DFT results

Compound & Space group & Functional & Magnetic moment [μB/atom] \\
\hline
rhombohedral Mg₂MnAl₃ & R-3m, No. 166 & DFT (r2SCAN) & 0.00 \\
orthorhombic Sr₂ScO₃ & Immm, No. 71 & DFT (r2SCAN) & 0.00 \\
orthorhombic CsFeO₂ & Pna2₁, No. 33 & r2SCAN+U & 0.00 \\
monoclinic Ag₃RuCl₆ & C2/m, No. 12 & r2SCAN+rVV10 & 0.00 \\
tetragonal K₂Ba(O₂)₂ & I4/mmm, No. 139 & DFT (r2SCAN) & 0.00 \\
Os2HfGe & Fm-3m & r2SCAN+rVV10 & 0.00 \\
Ba4CuInBi4 & P-1 & DFT (r2SCAN) & 0.00 \\
triclinic BiSi₂O₄ & P1, No. 1 & r2SCAN+rVV10 & 0.00 \\
tetragonal Mg₃Te₂S & P4₂/mmc, No. 131 & r2SCAN+rVV10 & 0.00 \\
tetragonal Mn₂GaBi & P4/nmm, No. 129 & DFT (r2SCAN) & 0.00 \\
tetragonal LaMgAlTe₄ & I-4, No. 82 & r2SCAN+rVV10 & 0.00 \\
rhombohedral NiSc₂SbO₆ & R-3, No. 148 & r2SCAN+U+rVV10 & 0.00 \\
cubic Fr₂Te & Fm-3m, No. 225 & r2SCAN+rVV10 & 0.00 \\
ScWGe2 & Pbam & DFT (r2SCAN) & 0.00 \\
tetragonal VMnH₄ & I4₁/amd, No. 141 & DFT (r2SCAN) & 0.00 \\
monoclinic Rb₂Ni₂O₅ & C2, No. 5 & r2SCAN+U & 0.00 \\